{"formula": "Fe5Co2Pt2Ni", "sg": "P4mm", "case": "(110) surface, 7.6 Å film", "xc": "PBEsol", "total magnetic moment per atom [μ_B/atom]": 1.92}
{"formula": "Sc4Pt2PdAg", "sg": "R-3m", "case": "neutral Sc-on-Ag antisite, 32-atom cell, from the pure elements", "xc": "WC", "remark": "doubtful: it includes the strain energy of another functional's geometry", "defect formation energy [eV]": 1.20}
{"formula": "YSc2N3", "sg": "Cmcm, #63", "case": "(100) face, 17.1 Å slab", "xc": "r2SCAN+D3(BJ)", "specific surface energy [J/m²]": 1.90}
{"formula": "Ba2TaRuO6", "sg": "Fm-3m, #225", "xc": "HSE06", "max. atomic spin moment ms [μ_B]": 0.829}
{"formula": "Sc2SbTe", "sg": "R3m, #160", "case": "(11-20) face, 8.1 Å slab", "xc": "rev-vdW-DF2", "remark": "doubtful: it includes the strain energy of another functional's geometry", "specific surface energy [J/m²]": 0.96}
{"formula": "Fe5PtPdNi3", "sg": "P4mm, #99", "case": "(110) face, 5.5 Å slab", "xc": "PBEsol", "density of electronic states g(E) within roughly 0.2 eV on either side of the Fermi level [states/eV per atom]": 0.946, "max. atomic spin moment ms [μ_B]": 3.191}
{"formula": "Nb5S2", "sg": "P-1, #2", "case": "neutral Nb vacancy defect (4-fold site), simulation box of 28 atoms", "xc": "HSEsol", "density of electronic states g(E) within roughly 0.4 eV on either side of the Fermi level [states/eV per atom]": 0.534}
{"formula": "InGa5P2As4", "sg": "Cm, #8", "case": "neutral Ga on the As site (site 2 of 4), simulation box of 36 atoms", "xc": "TPSSh", "max. atomic spin moment ms [μ_B]": 0.000}